Formula & Case & Functional & Remark & Result \\
\hline
grain boundary diffusion of Hf along the Σ5 (310)[001] symmetric tilt grain boundary in fcc Rh & - & PBEsol & the same calculation in r2SCAN missed its lab check; may depend on the cell's width & Hf interstitial(cy) migration barrier along [1$\bar{3}$0] 1.73 eV \\
HfO2 on Si(001) & Si dangling bond (backed by two Si and one O) (charge -1; 0.1 Å into the Si from the interface; nearest its centre are Si at 0.0 Å, O at 1.7 Å and Si at 2.4 Å) in a stack & PBEsol on HSE06 geometries & atoms' shifts narrowly missed their lab check; one small model of the interface & initial-state shift in the 4f binding energy of one hafnium atom caused by the defect centered 4.0 Å away -0.07 eV; initial-state shift in the 2p binding energy of one silicon atom caused by the defect centered 4.0 Å away -0.28 eV; initial-state shift in the 1s binding energy of one oxygen atom caused by the defect centered 4.0 Å away -0.18 eV; initial-state shift in the 1s binding energy of one oxygen atom caused by the defect centered 4.1 Å away -0.14 eV \\
fluorine-terminated bixbyite-type In$_{2}$O$_{3}$(111) with a F surface density of 3.4 nm⁻² & ligand transfer F* + Al(CH3)3 → CH3* + AlF(CH3)2, which hands CH3 to a top In atom (originally bonded to 3 O and 3 F; already with 2 CH3 in place of as many F; already 2.7 Å from its original site), surface area of 1.78 nm² per cell & transition-state theory on r2SCAN+rVV10 & this method missed its lab check on barriers; a higher saddle may lie on the way; the products lie above the transition state; the reagent may bind far more strongly at the surface's O & log10 k (k in s⁻¹) at 150 °C, starting from the adsorbed state 1.8; log10 k (k in s⁻¹) at 250 °C, starting from the adsorbed state 3.9; log10 k (k in s⁻¹) at 350 °C, starting from the adsorbed state 5.3 \\
amorphous InGaZnO$_{4}$ with 6.9 OH/nm² & band of the O-H stretch of hydrogen-bonded OH bonded to Ga and In (one mode per cell) at the reacting site before the step O-H* + O-SiMe2(NMe2)* → (O)2SiMe2* + HNMe2 (earlier: SiMe2(NMe2)2 binds at O-H and loses NMe2 as HNMe2), in-plane cell area of 1.2 nm² & r2SCAN+rVV10 & not checked against measurements; one small patch, and a learned potential made the glass & out-of-plane IR intensity per cell 740 km/mol \\